Relaxed structures from a DFT study of these cases:
- tetrakis(dimethylamido)hafnium adsorbed on a full inhibitor layer of butanoic acid (bound by nPrCOOH → C4H7O2* + ½ H2; 6.1 per nm²) on bare Cu(111)
- the reaction [C4H7O2]* + Hf(NMe2)4 → NMe2* + [C4H7O2]Hf(NMe2)3* (Hf(NMe2)4 = tetrakis(dimethylamido)hafnium) at a full inhibitor layer of butanoic acid (bound by nPrCOOH → C4H7O2* + ½ H2; 6.1 per nm²) on bare Cu(111)
- the reaction Hf(NMe2)4 → C8H23HfN4* + H* (by C-H scission; Hf(NMe2)4 = tetrakis(dimethylamido)hafnium) at a full inhibitor layer of butanoic acid (bound by nPrCOOH → C4H7O2* + ½ H2; 6.1 per nm²) on bare Cu(111)
- the reaction Hf(NMe2)4 → Hf(NMe2)3* + NMe2* (Hf(NMe2)4 = tetrakis(dimethylamido)hafnium) at a full inhibitor layer of butanoic acid (bound by nPrCOOH → C4H7O2* + ½ H2; 6.1 per nm²) on bare Cu(111)
- tetrakis(dimethylamido)hafnium adsorbed on a full inhibitor layer of butanoic acid (bound by nPrCOOH → C4H7O2* + ½ H2; 6.1 per nm²), less one molecule per cell, on bare Cu(111)
- the reaction Hf(NMe2)4 → C8H23HfN4* + H* (by C-H scission; Hf(NMe2)4 = tetrakis(dimethylamido)hafnium) at a full inhibitor layer of butanoic acid (bound by nPrCOOH → C4H7O2* + ½ H2; 6.1 per nm²), less one molecule per cell, on bare Cu(111)
- the reaction [C4H7O2]* + Hf(NMe2)4 → NMe2* + [C4H7O2]Hf(NMe2)3* (Hf(NMe2)4 = tetrakis(dimethylamido)hafnium) at a full inhibitor layer of butanoic acid (bound by nPrCOOH → C4H7O2* + ½ H2; 6.1 per nm²), less one molecule per cell, on bare Cu(111)
- the reaction Hf(NMe2)4 → Hf(NMe2)3* + NMe2* (Hf(NMe2)4 = tetrakis(dimethylamido)hafnium) at a full inhibitor layer of butanoic acid (bound by nPrCOOH → C4H7O2* + ½ H2; 6.1 per nm²), less one molecule per cell, on bare Cu(111)

They can include metastable forms and reference structures, such as a clean host or a free molecule. Learned potentials proposed many of the starting structures, and made any amorphous part.

A slab (C40Cu108H80HfN4O16), relaxed in r2SCAN+rVV10 with the first 54 atoms held:
249
Lattice="13.0813 0 0 -6.5407 11.3288 0 0 0 32.5" pbc="T T F"
Cu 2.907 0 6
Cu 7.267 0 6
Cu 11.628 0 6
Cu 0.727 1.259 6
Cu 5.087 1.259 6
Cu 9.448 1.259 6
Cu -1.454 2.518 6
Cu 2.907 2.518 6
Cu 7.267 2.518 6
Cu 0.727 3.776 6
Cu 5.087 3.776 6
Cu 9.448 3.776 6
Cu -1.454 5.035 6
Cu 2.907 5.035 6
Cu 7.267 5.035 6
Cu -3.634 6.294 6
Cu 0.727 6.294 6
Cu 5.087 6.294 6
Cu -1.454 7.553 6
Cu 2.907 7.553 6
Cu 7.267 7.553 6
Cu -3.634 8.811 6
Cu 0.727 8.811 6
Cu 5.087 8.811 6
Cu -5.814 10.07 6
Cu -1.453 10.07 6
Cu 2.907 10.07 6
Cu 1.454 0 8.056
Cu 5.814 0 8.056
Cu 10.174 0 8.056
Cu -0.727 1.259 8.056
Cu 3.634 1.259 8.056
Cu 7.994 1.259 8.056
Cu 1.454 2.518 8.056
Cu 5.814 2.518 8.056
Cu 10.174 2.518 8.056
Cu -0.727 3.776 8.056
Cu 3.634 3.776 8.056
Cu 7.994 3.776 8.056
Cu -2.907 5.035 8.056
Cu 1.454 5.035 8.056
Cu 5.814 5.035 8.056
Cu -0.727 6.294 8.056
Cu 3.634 6.294 8.056
Cu 7.994 6.294 8.056
Cu -2.907 7.553 8.056
Cu 1.454 7.553 8.056
Cu 5.814 7.553 8.056
Cu -5.087 8.811 8.056
Cu -0.727 8.811 8.056
Cu 3.634 8.811 8.056
Cu -2.907 10.07 8.056
Cu 1.454 10.07 8.056
Cu 5.814 10.07 8.056
Cu 2.17 1.239 10.058
Cu 10.867 1.243 10.08
Cu -0.006 2.504 10.058
Cu 4.368 2.491 10.138
Cu 8.707 2.513 10.112
Cu 2.187 3.76 10.095
Cu 6.514 3.763 10.102
Cu 10.894 3.763 10.057
Cu -0.014 5.042 10.095
Cu 4.326 5.001 10.121
Cu 8.711 5.035 10.123
Cu -2.203 6.295 10.13
Cu 6.543 6.274 10.118
Cu -0.008 7.532 10.103
Cu 4.335 7.526 10.088
Cu -2.207 8.801 10.086
Cu 2.19 8.79 10.114
Cu 6.549 8.789 10.106
Cu -4.379 10.051 10.145
Cu 0.006 10.072 10.098
Cu 4.346 10.056 10.074
Cu -2.183 11.313 10.116
Cu 2.175 11.304 10.136
Cu 6.543 11.281 10.095
Cu 6.538 1.245 10.161
Cu 2.169 6.287 10.161
Cu 8.712 7.539 10.179
Cu 5.072 8.785 12.037
Cu 0.658 1.246 12.066
Cu 9.472 1.269 12.141
Cu -1.422 2.468 12.061
Cu 2.848 2.483 12.091
Cu 7.267 2.538 12.142
Cu 0.691 3.726 12.053
Cu 9.491 3.765 12.081
Cu -1.448 5.006 12.093
Cu 7.257 5.011 12.139
Cu 5.041 6.261 12.07
Cu -1.48 7.551 12.111
Cu 0.768 8.788 12.067
Cu -1.435 10.054 12.078
Cu -3.681 11.324 12.096
Cu 5.072 11.326 12.072
Cu 5.113 1.209 12.215
Cu 5.024 3.765 12.171
Cu 2.837 4.98 12.197
Cu 0.663 6.275 12.183
Cu 9.423 6.32 12.245
Cu 2.9 7.509 12.233
Cu 7.19 7.519 12.188
Cu -3.675 8.845 12.187
Cu 2.939 10.03 12.158
Cu 7.186 10.08 12.24
Cu 0.757 11.297 12.199
O 2.637 1.228 13.763
O -2.354 4.201 13.764
O -1.178 8.755 13.79
O 7.356 3.814 13.924
O 3.569 9.876 14.044
O 9.314 1.393 14.074
O 2.372 4.741 14.114
O 6.954 7.665 14.127
O 7.513 0.05 14.162
O 4.81 1.033 14.232
O 5.132 3.903 14.167
O 0.563 6.07 14.154
O 3.168 7.677 14.225
O -3.351 9.094 14.169
O 7.048 9.908 14.239
O -3.413 6.098 14.278
C 3.624 1.204 14.586
C 6.289 3.853 14.639
C -2.858 5.029 14.61
C -2.175 8.964 14.573
C 8.413 0.755 14.691
C 1.485 5.411 14.715
C 3.541 8.788 14.692
C 7.108 8.76 14.753
H 10.738 2.581 15.65
H 1.166 1.111 15.841
H 1.688 2.774 15.758
C 3.286 1.392 16.038
H 7.496 5.782 16.009
H 0.156 8.44 15.97
C -1.879 9.099 16.038
H -0.94 3.517 16.089
C 6.471 3.893 16.132
C 10.298 4.631 16.06
C 3.994 8.853 16.129
C 8.433 0.882 16.194
C 1.528 5.416 16.227
H -0.99 7.161 16.243
C 7.409 8.594 16.225
H 4.603 9.753 16.249
H -1.598 10.149 16.19
C 1.853 1.834 16.289
C 11.086 3.358 16.334
H 3.568 6.021 16.299
H 4.618 7.979 16.331
H 8.316 7.978 16.254
H 6.308 1.035 16.379
H 8.72 1.91 16.421
H 4.001 2.113 16.447
H 7.333 3.277 16.392
H 9.258 4.505 16.382
H 5.806 5.909 16.428
H 3.347 4.308 16.483
C -0.756 8.193 16.52
H 9.27 0.273 16.56
H 3.503 0.446 16.55
H 5.587 3.479 16.62
H 0.889 4.6 16.588
C 6.711 5.324 16.616
H -2.407 5.486 16.633
H 1.055 6.338 16.567
H -2.803 8.927 16.596
H -4.662 10.426 16.649
H 6.627 7.963 16.652
H 0.392 10.776 16.704
C 2.937 5.274 16.787
H 2.102 9.623 16.82
C 7.129 0.508 16.874
H 6.705 10.487 16.973
H 2.311 7.91 17.063
C 2.83 8.867 17.118
C -5.493 9.846 17.057
C 1.583 1.984 17.777
C 10.934 2.901 17.777
H 11.417 1.936 17.941
H 0.592 2.396 17.98
H 9.876 2.781 18.032
C -0.547 8.309 18.022
C 7.075 5.354 18.094
H 2.32 2.639 18.248
H 1.647 1.016 18.278
H 8.01 4.816 18.281
C 2.983 5.435 18.3
H -0.268 9.327 18.308
C 7.154 0.818 18.362
H 0.24 7.639 18.373
H 7.305 1.888 18.537
H -1.723 3.611 18.492
H 7.209 6.377 18.454
C 3.313 9.136 18.535
C -5.238 9.484 18.516
H 2.58 6.4 18.614
H -1.46 8.052 18.566
H -4.363 8.832 18.612
H 3.783 10.122 18.604
H 6.3 4.881 18.703
H 4.007 5.369 18.675
H 2.395 4.664 18.801
H 4.057 8.396 18.844
H 7.969 0.287 18.863
H 6.219 0.535 18.852
H 6.989 8.947 18.938
H -0.216 5.126 19.035
H -5.067 10.364 19.139
H -2.588 5.824 19.248
H 2.49 9.104 19.253
H 12.245 0.366 19.482
C -0.162 5.121 20.137
H 9.247 2.7 20.177
H 10.684 0.693 20.254
C -2.447 5.819 20.343
H 0.567 4.353 20.421
H 0.247 6.097 20.441
C 11.743 0.502 20.455
H 1.242 1.295 20.551
H -2.169 6.844 20.633
N -1.446 4.859 20.749
H 9.671 5.59 20.803
H 7.815 3.406 20.931
H 5.271 10.867 20.985
H 8.146 1.67 21.102
C 8.616 2.664 21.076
N -0.752 1.58 21.216
C 0.652 1.338 21.478
H 0.808 0.383 22.006
Hf -1.702 3.24 21.962
H 1.074 2.131 22.104
N 9.398 2.934 22.264
H 7.804 3.681 23.433
H -0.209 5.683 23.433
C 8.596 2.918 23.465
H 8.103 1.946 23.612
N -0.801 3.699 23.715
C -0.142 4.895 24.185
H 11.871 1.712 24.28
H 9.217 3.119 24.34
H 0.923 4.714 24.398
C -0.725 2.613 24.673
H 0.317 2.345 24.907
H -0.596 5.27 25.113
H -1.222 2.866 25.621

A slab (C32Cu108H56O16), relaxed in r2SCAN+rVV10 with the first 54 atoms held:
212
Lattice="13.0813 0 0 -6.5407 11.3288 0 0 0 27.5" pbc="T T F"
Cu 2.907 0 6
Cu 7.267 0 6
Cu 11.628 0 6
Cu 0.727 1.259 6
Cu 5.087 1.259 6
Cu 9.448 1.259 6
Cu -1.454 2.518 6
Cu 2.907 2.518 6
Cu 7.267 2.518 6
Cu 0.727 3.776 6
Cu 5.087 3.776 6
Cu 9.448 3.776 6
Cu -1.454 5.035 6
Cu 2.907 5.035 6
Cu 7.267 5.035 6
Cu -3.634 6.294 6
Cu 0.727 6.294 6
Cu 5.087 6.294 6
Cu -1.454 7.553 6
Cu 2.907 7.553 6
Cu 7.267 7.553 6
Cu -3.634 8.811 6
Cu 0.727 8.811 6
Cu 5.087 8.811 6
Cu -5.814 10.07 6
Cu -1.453 10.07 6
Cu 2.907 10.07 6
Cu 1.454 0 8.055
Cu 5.814 0 8.055
Cu 10.174 0 8.055
Cu -0.727 1.259 8.055
Cu 3.634 1.259 8.055
Cu 7.994 1.259 8.055
Cu 1.454 2.518 8.055
Cu 5.814 2.518 8.055
Cu 10.174 2.518 8.055
Cu -0.727 3.776 8.055
Cu 3.634 3.776 8.055
Cu 7.994 3.776 8.055
Cu -2.907 5.035 8.055
Cu 1.454 5.035 8.055
Cu 5.814 5.035 8.055
Cu -0.727 6.294 8.055
Cu 3.634 6.294 8.055
Cu 7.994 6.294 8.055
Cu -2.907 7.553 8.055
Cu 1.454 7.553 8.055
Cu 5.814 7.553 8.055
Cu -5.087 8.811 8.055
Cu -0.727 8.811 8.055
Cu 3.634 8.811 8.055
Cu -2.907 10.07 8.055
Cu 1.454 10.07 8.055
Cu 5.814 10.07 8.055
Cu 6.497 1.244 10.095
Cu 10.868 1.24 10.09
Cu 2.187 1.258 10.091
Cu -0.006 2.504 10.057
Cu 4.348 2.512 10.149
Cu 8.703 2.505 10.106
Cu 2.19 3.777 10.113
Cu 6.517 3.76 10.128
Cu 10.893 3.755 10.059
Cu -0.012 5.045 10.085
Cu 4.332 5.002 10.128
Cu 8.708 5.021 10.139
Cu -2.193 6.289 10.123
Cu 6.547 6.265 10.119
Cu 0.005 7.548 10.133
Cu 4.35 7.526 10.08
Cu 8.703 7.501 10.111
Cu -2.188 8.792 10.057
Cu 2.175 8.801 10.146
Cu 6.54 8.787 10.127
Cu 4.344 10.041 10.098
Cu -4.383 10.07 10.084
Cu 0.006 10.057 10.12
Cu -2.178 11.296 10.094
Cu 2.174 11.318 10.134
Cu 6.544 11.286 10.093
Cu 2.176 6.3 10.151
Cu 0.688 3.744 12.043
Cu -3.679 8.798 12.006
Cu 0.7 1.239 12.075
Cu -1.4 2.455 12.071
Cu 7.227 2.467 12.095
Cu 9.462 3.733 12.087
Cu -1.452 4.996 12.08
Cu 5.091 6.24 12.058
Cu -1.494 7.547 12.125
Cu 5.103 8.772 12.095
Cu -1.482 10.009 12.101
Cu -3.664 11.283 12.085
Cu 0.685 11.316 12.119
Cu 5.108 11.311 12.076
Cu 4.994 1.217 12.155
Cu 9.511 1.279 12.179
Cu 2.817 2.533 12.177
Cu 5.047 3.75 12.215
Cu 2.863 5.048 12.204
Cu 7.274 4.966 12.192
Cu -3.627 6.308 12.238
Cu 0.671 6.278 12.163
Cu 7.241 7.501 12.172
Cu 2.944 7.554 12.186
Cu 0.775 8.818 12.187
Cu 2.915 10.116 12.175
Cu 7.243 10.076 12.226
O -2.313 4.131 13.727
O 7.118 1.189 13.814
O -1.604 8.802 13.841
O 4.059 0.555 13.886
O 4.108 8.079 13.905
O 7.298 4.6 14.139
O 2.627 5.248 14.146
O 0.509 5.992 14.126
O 7.395 7.626 14.13
O 9.291 1.571 14.172
O 2.608 2.241 14.154
O 5.196 3.815 14.192
O 0.599 8.951 14.197
O -5.382 9.847 14.169
O 3.222 10.116 14.164
O -3.239 6.082 14.283
C 3.219 1.237 14.582
C 8.137 1.335 14.585
C -2.831 4.946 14.586
C -0.572 8.839 14.61
C 3.91 9.157 14.576
C 6.246 4.238 14.744
C 1.566 5.617 14.715
C 7.825 8.68 14.662
H 5.63 9.695 15.598
H -4.254 11.123 15.67
H -3.553 9.118 15.783
C 2.888 0.669 15.933
C 4.647 9.301 15.884
H 6.07 0.09 16.014
H 10.56 3.408 16
C 10.142 4.416 15.991
C -4.481 8.568 15.953
C 7.898 1.187 16.061
H 5.827 1.801 16.058
H -4.213 7.524 16.1
C -0.857 8.72 16.08
H 9.071 4.338 16.205
C 1.573 5.623 16.225
H -1.339 7.745 16.211
C 6.27 4.331 16.254
H 7.522 6.063 16.297
H 3.038 7.167 16.286
H 4.822 8.311 16.31
H -1.632 9.456 16.32
H 3.809 0.294 16.387
H 8.48 0.314 16.361
H 1.248 1.975 16.355
H 3.7 5.566 16.412
H 5.823 6.426 16.432
H 3.922 11.234 16.413
C 6.447 1.005 16.474
H 8.375 2.033 16.567
H 3.32 3.338 16.562
H 7.041 3.645 16.617
H 1.432 4.591 16.559
H 0.716 6.197 16.578
H 5.316 3.984 16.651
H -1.244 5.508 16.719
H 1.126 8.2 16.714
C 6.597 5.728 16.768
C 2.88 6.195 16.761
C 2.124 1.578 16.876
H 0.742 9.884 16.892
H -5.567 10.138 16.946
C 3.987 10.246 16.876
C -2.265 5.291 17.043
C 0.328 8.882 17.01
H -2.785 6.251 17.108
H 2.96 9.908 17.05
C -5.2 9.133 17.172
C 2.987 2.715 17.395
H 6.997 8.528 17.386
H 1.753 0.979 17.715
H 3.872 2.332 17.908
C 6.317 0.955 17.99
H 2.442 3.343 18.101
H 5.713 10.775 18.086
H -3.441 9.844 18.216
C 4.719 10.342 18.208
H 5.313 0.664 18.306
C 6.71 5.73 18.285
C 2.912 6.352 18.273
H 7.018 0.237 18.426
H 6.533 1.931 18.434
H -1.676 3.675 18.359
C -2.238 4.611 18.404
C -4.291 9.179 18.392
C -0.079 8.647 18.459
H 7.538 5.096 18.613
H 3.845 6.821 18.597
H 2.09 6.979 18.625
H -0.426 7.62 18.606
H -3.892 8.188 18.624
H 9.832 4.372 18.745
H 5.799 5.342 18.749
H 6.884 6.732 18.683
H -0.896 9.313 18.749
H 4.838 9.358 18.67
H 2.834 5.389 18.782
H 4.168 10.975 18.907
H 0.75 8.821 19.147
H -1.773 5.246 19.16
H -4.823 9.541 19.274

A slab (C40Cu108H80HfN4O16), relaxed in r2SCAN+rVV10 with the first 54 atoms held:
249
Lattice="13.0813 0 0 -6.5407 11.3288 0 0 0 32.5" pbc="T T F"
Cu 2.907 0 6
Cu 7.267 0 6
Cu 11.628 0 6
Cu 0.727 1.259 6
Cu 5.087 1.259 6
Cu 9.448 1.259 6
Cu -1.454 2.518 6
Cu 2.907 2.518 6
Cu 7.267 2.518 6
Cu 0.727 3.776 6
Cu 5.087 3.776 6
Cu 9.448 3.776 6
Cu -1.454 5.035 6
Cu 2.907 5.035 6
Cu 7.267 5.035 6
Cu -3.634 6.294 6
Cu 0.727 6.294 6
Cu 5.087 6.294 6
Cu -1.454 7.553 6
Cu 2.907 7.553 6
Cu 7.267 7.553 6
Cu -3.634 8.811 6
Cu 0.727 8.811 6
Cu 5.087 8.811 6
Cu -5.814 10.07 6
Cu -1.453 10.07 6
Cu 2.907 10.07 6
Cu 1.454 0 8.056
Cu 5.814 0 8.056
Cu 10.174 0 8.056
Cu -0.727 1.259 8.056
Cu 3.634 1.259 8.056
Cu 7.994 1.259 8.056
Cu 1.454 2.518 8.056
Cu 5.814 2.518 8.056
Cu 10.174 2.518 8.056
Cu -0.727 3.776 8.056
Cu 3.634 3.776 8.056
Cu 7.994 3.776 8.056
Cu -2.907 5.035 8.056
Cu 1.454 5.035 8.056
Cu 5.814 5.035 8.056
Cu -0.727 6.294 8.056
Cu 3.634 6.294 8.056
Cu 7.994 6.294 8.056
Cu -2.907 7.553 8.056
Cu 1.454 7.553 8.056
Cu 5.814 7.553 8.056
Cu -5.087 8.811 8.056
Cu -0.727 8.811 8.056
Cu 3.634 8.811 8.056
Cu -2.907 10.07 8.056
Cu 1.454 10.07 8.056
Cu 5.814 10.07 8.056
Cu -0.008 2.501 10.036
Cu 6.51 1.223 10.133
Cu 2.165 1.261 10.087
Cu 10.877 1.251 10.095
Cu 8.706 2.497 10.066
Cu 2.179 3.755 10.121
Cu 6.515 3.778 10.107
Cu 10.906 3.762 10.084
Cu -0.015 5.027 10.119
Cu 4.334 4.997 10.119
Cu 8.699 5.044 10.122
Cu -2.189 6.278 10.128
Cu 2.173 6.289 10.141
Cu 6.546 6.271 10.116
Cu -0.003 7.534 10.092
Cu 4.338 7.522 10.088
Cu -2.208 8.795 10.077
Cu 2.194 8.793 10.124
Cu 6.548 8.795 10.093
Cu -4.388 10.036 10.127
Cu 0.013 10.067 10.092
Cu 4.341 10.056 10.077
Cu -2.186 11.318 10.091
Cu 2.173 11.306 10.149
Cu 6.549 11.296 10.113
Cu 4.354 2.502 10.163
Cu 8.717 7.541 10.173
Cu 7.255 2.496 12.042
Cu 9.444 3.75 12.035
Cu 5.089 8.795 12.027
Cu -1.439 10.072 12.04
Cu -3.68 11.314 12.044
Cu 0.678 1.244 12.13
Cu 9.467 1.296 12.147
Cu -1.427 2.47 12.112
Cu 0.686 3.717 12.092
Cu 0.68 6.281 12.143
Cu 5.056 6.265 12.064
Cu -1.472 7.545 12.085
Cu 0.773 8.806 12.073
Cu 5.067 11.308 12.072
Cu 5.066 1.207 12.232
Cu 2.871 2.462 12.183
Cu 5.077 3.764 12.2
Cu -1.489 4.993 12.164
Cu 2.867 4.998 12.153
Cu 7.274 4.996 12.207
Cu -3.639 6.311 12.205
Cu 2.917 7.543 12.221
Cu 7.211 7.537 12.15
Cu -3.656 8.852 12.203
Cu 2.941 10.058 12.197
Cu 0.746 11.32 12.213
Cu 7.21 10.095 12.268
H -0.011 2.501 13.098
O -1.073 8.752 13.72
O 9.253 1.545 14.087
O 2.703 2.045 14.122
O -1.953 4.5 14.059
O 2.534 4.93 14.07
O 0.634 6.132 14.105
O 6.829 7.651 14.069
O 3.486 9.957 14.145
O 7.485 0.152 14.198
O 4.637 0.9 14.178
O 5.209 3.808 14.178
O 7.319 4.577 14.169
O -3.363 6.24 14.186
O 3.195 7.733 14.21
O -3.222 9.134 14.199
O 7.142 9.865 14.307
C -2.028 9.012 14.54
C 8.401 0.845 14.708
C 3.608 1.404 14.714
C 6.301 4.092 14.737
C -2.788 5.229 14.669
C 1.569 5.485 14.652
C 7.138 8.685 14.738
C 3.554 8.832 14.714
H 0.469 8.743 15.927
H -0.564 7.359 15.993
H 8.444 7.721 16.012
C -1.624 9.217 15.97
H -1.364 10.278 16.041
H 8.851 4.884 16.141
C 9.938 4.854 16.087
C 1.509 5.317 16.15
H 4.788 7.894 16.135
C 4.149 8.78 16.106
C 8.545 0.839 16.211
C 3.472 1.209 16.209
C 6.41 3.797 16.219
C 7.564 8.361 16.151
H 4.78 9.662 16.248
H 10.269 3.83 16.276
H 0.883 4.436 16.333
H 9.355 0.131 16.41
H 3.705 0.165 16.426
H 1.349 0.977 16.393
H 7.346 3.256 16.381
H 3.364 4.265 16.367
C -0.44 8.362 16.4
H 8.918 1.82 16.524
H 5.587 3.138 16.496
H 3.495 5.993 16.5
H 6.439 0.997 16.557
H 1.905 2.622 16.588
H 0.976 6.168 16.578
H 6.798 7.715 16.584
H -2.496 9.051 16.606
H -4.42 10.123 16.647
H 4.278 1.785 16.677
H -0.698 2.784 16.676
C 2.143 1.587 16.835
C 2.873 5.144 16.793
H 7.206 5.694 16.847
H -2.787 6.836 16.82
H 0.54 10.722 16.751
H 11.505 0.786 16.891
H 5.466 5.587 16.948
C 7.288 0.441 16.961
H 2.441 7.844 17.004
C 6.388 5.027 17.119
H -1.454 5.738 17.082
C -2.545 5.811 17.111
C -5.204 9.505 17.087
C 3.116 8.673 17.224
H 7.002 10.153 17.184
H 2.493 9.571 17.253
C -0.876 3.001 17.726
C -0.306 8.326 17.917
C 11.549 0.75 17.982
H -0.679 3.998 18.1
H 0.513 7.676 18.24
H 12.385 0.107 18.272
C 2.212 1.39 18.345
C 2.758 5.044 18.305
H -0.116 9.321 18.329
H 10.622 0.311 18.357
H -1.225 7.954 18.379
H -3.905 8.321 18.357
C -4.783 8.967 18.45
C 7.413 0.672 18.459
N 11.737 2.087 18.545
C -3.057 5.54 18.517
H 2.506 0.366 18.587
H 2.15 4.179 18.581
C 6.498 4.621 18.583
H 8.968 5.8 18.605
H 4.345 7.512 18.579
C 3.788 8.453 18.573
H 7.671 1.715 18.663
H 2.275 5.933 18.723
H 1.257 1.589 18.84
H 2.963 2.05 18.788
H 7.446 4.111 18.769
H 10.122 4.479 18.767
H 3.73 4.938 18.79
H 4.503 9.253 18.79
H 8.2 0.048 18.898
H 5.699 3.928 18.859
H 7.501 8.362 18.894
H 6.479 0.45 18.984
H -4.53 9.759 19.157
H 6.445 5.483 19.254
H -2.507 6.115 19.268
H 3.06 8.417 19.388
H 0.102 5.425 20.061
H 0.695 3.768 20.198
H 6.91 10.488 20.494
H 5.177 10.798 20.63
Hf 11.553 2.29 20.7
H 7.851 2.442 20.7
H 9.138 3.646 20.72
C 0.208 4.58 20.757
C 6.141 10.935 21.136
C 8.738 2.773 21.254
N -1.073 4.151 21.29
H 8.359 0.119 21.432
H 1.963 0.845 21.396
N -0.139 1.012 21.389
N 9.734 1.717 21.355
H -1.887 6.09 21.488
H 0.905 4.88 21.552
C 9.201 0.539 22
C 1.143 1.223 22.023
C -1.716 5.178 22.076
H 6.099 10.357 22.07
H 3.426 11.097 22.096
H 1.313 2.285 22.202
H 8.41 3.117 22.245
H -2.68 4.829 22.449
H -1.1 5.456 22.942
H 1.199 0.705 22.99
H 8.831 0.77 23.009
